{"formula": "orthorhombic Al₅Rh₆Mn", "sg": "Cmmm, orthorhombic", "case": "(010) surface plane, 12.6 Å film", "xc": "r²SCAN", "average nearest-neighbor distance [Å]": 2.544, "vertical distance between the film's topmost and bottommost nuclei [Å]": 10.66, "minimum distance between any two atoms [Å]": 2.510}